DFT results

Crystal, Space group, System, Theory, Remark, Result
hexagonal La2O3, P-3m1, "Hf on La's site next to Hf on La's site, charge +1, spin 1/2, about C1 symmetry, nucleus: La with 7 O at 2.39 to 2.63 Å, 4.01 Å from the atom with the most spin", PBEsol on HSE06 geometries, this charge is never the stable one; the isotropic part lacks core polarization, isotropic ¹³⁹La hyperfine coupling a 20.8 MHz; axial ¹³⁹La hyperfine coupling b (A∥ = a + 2b) 0.45 MHz
cubic Mo, Im-3m, "F-N complex (off-center substitutional F at the Mo site, interstitial N), supercell: 108 sites, separation: 2.51 Å, shared host neighbors: none, Mo neighbors: 5 for F, 5 for N", RPBE on rescaled r2SCAN geometries, "not checked against measurements; may include binding to the vacancy beside F; the interaction reaches far, so further shells and periodic images may matter", binding energy (positive if they attract) 1.722 eV